compound, space group, case, functional, remark, result
Sn4GeS4Se6, P3m1, "neutral Se-on-Sn antisite (site 2 of 4), 45-atom cell", r2SCAN+D3(BJ), -, mean outward shift of the defect site's first shell of neighbours -0.036 Å; largest shift of a host atom 0.043 Å
Rh-Pt-Ga compound RhPtGa₄, "P4/mmm, no. 123", "neutral point defect Pt_Rh, 48 atoms per supercell", DFT-r2SCAN, -, mean outward shift of the defect site's first shell of neighbours 0.043 Å; largest shift of a host atom 0.045 Å
ordered Sn₀.₂₅Si₀.₇₅, "P1, no. 1", "neutral point defect V_Si (site 2 of 6), 32 atoms per supercell", DFT-r2SCAN, -, mean outward shift of the defect site's first shell of neighbours -0.280 Å; largest shift of a host atom 0.426 Å
Li₂ThTl₂S₄ (lithium thorium thallium sulfide), "C2/m, no. 12", "neutral point defect V_Th, 36 atoms per supercell", DFT-r2SCAN, -, mean outward shift of the defect site's first shell of neighbours 0.149 Å; largest shift of a host atom 2.322 Å
Ba₂SrPt₇B₂ (barium strontium platinum boride), "C2/m, no. 12", "neutral point defect V_Ba, 36 atoms per supercell", DFT-r2SCAN, -, mean outward shift of the defect site's first shell of neighbours -0.048 Å; largest shift of a host atom 0.484 Å
YInAl2N4, I-4, "neutral In vacancy, 40-atom cell", DFT-r2SCAN, -, mean outward shift of the defect site's first shell of neighbours 0.241 Å; largest shift of a host atom 0.291 Å
RuCo2Ni, P3m1, "neutral Ru-on-Co antisite (next to 9 Co and 3 Ni), 36-atom cell", DFT-r2SCAN, -, mean outward shift of the defect site's first shell of neighbours 0.037 Å; largest shift of a host atom 0.046 Å
SnGe₄Se₄Te, "Cm, no. 8", "neutral point defect V_Ge (site 3 of 4), 30 atoms per supercell", DFT-PBEsol, -, mean outward shift of the defect site's first shell of neighbours 0.070 Å; largest shift of a host atom 0.194 Å
Sc-V-Ru compound Sc₄VRu₅, "P4/mmm, no. 123", "neutral point defect Sc_Ru (site 2 of 3), 40 atoms per supercell", DFT-r2SCAN, doubtful: the result may have an error that comes from the set-up or the analysis, mean outward shift of the defect site's first shell of neighbours 0.040 Å
Ga₂BP₃, "P3m1, no. 156", "neutral point defect V_B (site 1 of 2), 48 atoms per supercell", DFT-r2SCAN, -, mean outward shift of the defect site's first shell of neighbours -0.002 Å; largest shift of a host atom 0.576 Å
ordered W₀.₆₂₅Mo₀.₃₇₅, "Pmm2, no. 25", "neutral point defect V_W (site 1 of 5), 32 atoms per supercell", DFT-r2SCAN, -, mean outward shift of the defect site's first shell of neighbours -0.027 Å; largest shift of a host atom 0.032 Å
La₃CdAlS₇ (lanthanum cadmium aluminum sulfide), "P6₃, no. 173", "neutral point defect V_S (site 2 of 3), 24 atoms per supercell", DFT-r2SCAN, -, mean outward shift of the defect site's first shell of neighbours -0.094 Å; largest shift of a host atom 0.916 Å
YGe2TaO8, I-4m2, "neutral Ge vacancy (site 2 of 2), 36-atom cell", DFT-r2SCAN, -, mean outward shift of the defect site's first shell of neighbours -0.272 Å; largest shift of a host atom 0.546 Å
TaSn₂S₂Se₄, "P3m1, no. 156", "neutral point defect V_Ta, 36 atoms per supercell", r2SCAN+D3(BJ), -, mean outward shift of the defect site's first shell of neighbours 0.046 Å; largest shift of a host atom 0.142 Å
Mg-Ni-In compound Mg₂Ni₃In, "P6₃/mmc, no. 194", "neutral point defect Mg_In, 36 atoms per supercell", DFT-r2SCAN, -, mean outward shift of the defect site's first shell of neighbours -0.023 Å; largest shift of a host atom 0.030 Å
Sr-Au-Ga-Al compound Sr₂Au₄Ga₃Al, "P4̄m2, no. 115", "neutral point defect V_Ga (5-fold site), 30 atoms per supercell", DFT-r2SCAN, -, mean outward shift of the defect site's first shell of neighbours -0.072 Å; largest shift of a host atom 0.330 Å
Ag-Al compound Ag₅Al₃, "C2/m, no. 12", "neutral point defect V_Ag (site 1 of 3), 24 atoms per supercell", DFT-r2SCAN, -, mean outward shift of the defect site's first shell of neighbours -0.038 Å; largest shift of a host atom 0.074 Å
Au12Cu3Zn, P4/mmm, "neutral Cu vacancy (site 2 of 2), 32-atom cell", DFT-r2SCAN, -, mean outward shift of the defect site's first shell of neighbours -0.010 Å; largest shift of a host atom 0.050 Å
Si3C2Ge, P-4m2, "neutral Ge vacancy, 48-atom cell", DFT-r2SCAN, -, mean outward shift of the defect site's first shell of neighbours -0.267 Å; largest shift of a host atom 0.356 Å
Ba₂Ir₃O₈ (barium iridium oxide), "C2/m, no. 12", "neutral point defect V_Ba, 26 atoms per supercell", DFT-r2SCAN, -, mean outward shift of the defect site's first shell of neighbours 0.044 Å; largest shift of a host atom 0.245 Å
ordered Ta₀.₅Nb₀.₅Co₂, "P6̄m2, no. 187", "neutral point defect V_Co (site 3 of 3), 36 atoms per supercell", DFT-r2SCAN, -, mean outward shift of the defect site's first shell of neighbours -0.066 Å; largest shift of a host atom 0.100 Å
TiNb14Al, P4/mmm, "neutral Nb vacancy (site 2 of 5), 32-atom cell", DFT-r2SCAN, -, mean outward shift of the defect site's first shell of neighbours -0.174 Å; largest shift of a host atom 0.247 Å
YCuSi (yttrium copper silicide), "P6̄m2, no. 187", "neutral point defect V_Si, 36 atoms per supercell", DFT-r2SCAN, -, mean outward shift of the defect site's first shell of neighbours -0.032 Å; largest shift of a host atom 0.055 Å
SnGeS2Se2, P3m1, "neutral Se-on-Ge antisite, 24-atom cell", r2SCAN+D3(BJ), -, mean outward shift of the defect site's first shell of neighbours 0.087 Å; largest shift of a host atom 0.107 Å